First-principles data

Crystal, System, Theory, Magnetic moment per atom [μB per atom]
iron zirconium silicide Fe2Zr3Si4, "(010) slab, about 8 Å thick (on the ordered crystal's own axes), with Co for the outermost Fe", r²SCAN, 0.3